Calculated properties

crystal	symmetry	method	remark	result	measured
CaY2TiP4 (calcium yttrium titanium phosphide)	No. 10	vdW-DF-cx	-	DOS within ~0.2 eV of E_F 0.190 states/eV per atom	-
LaPtNi3Pd intermetallic	No. 74	r2SCAN meta-GGA	-	formation enthalpy -0.5 eV per atom	-
TaCo intermetallic	No. 221	DFT (PBEsol)	not the ground state	V/N 14 Å3/atom	-
Ir3Co4	Immm	LDA (VWN)	-	DOS within ~0.2 eV of E_F 1.364 states/eV per atom; electron spin polarization in an energy window around E_F -2.50 %; max. atomic spin moment m_s 0.967 μ_B	-
UAs	Fm-3m	r2SCAN-L	-	DOS within ~0.2 eV of E_F 1.659 states/eV per atom; mean Fermi velocity ⟨v_F⟩ 1.333 10⁵ m/s; electron spin polarization in an energy window around E_F 81.58 %; max. atomic spin moment m_s 2.618 μ_B; E − E(Pm-3m) -189.7 meV atom⁻¹	ordered moment = 2.2 μB (NaCl type, for U, type IA phase, below 63 K)
GaIn5P3Sb3	No. 25	SevenNet-l3i5 (machine-learned potential)	-	elastic Debye temperature θ_D 218.6 K	-
Hf4TiMo	Amm2	HSE06 hybrid DFT	-	DOS within ~0.2 eV of E_F 0.746 states/eV per atom	-
Pb2SnS3 (lead tin sulfide)	No. 59	GW (G₀W₀@r2SCAN)	-	calculated band gap 1.2 eV	-